First-principles data

Calculations on orthorhombic WV2TiN2 [Imm2] with PBEsol yield a volume of 11.2 Å³/atom.